DFT results

Task: estimate the HSE06 ΔSCF on r²SCAN+rVV10 geometries result for a surface O atom (bonded to 3 Hf; 3.2 Å below the adsorbate-free surface's top heavy atom) beside intact adsorbed AlMe2(OiPr) on monoclinic HfO2 (-111) surface after fluorination (18.3 × 10¹⁴ F atoms/cm²) (0.76 nm⁻² coverage) (remark: its lab check passed, but had no case like this; the surface is metastable, as it has a lower form; a bond of the surface opens).
Answer: BE(O 1s) relative to E_vac of the surface prior to adsorption (single-line experimental calibration) 537.75 eV and ΔEB(O 1s) relative to the substrate line -0.20 eV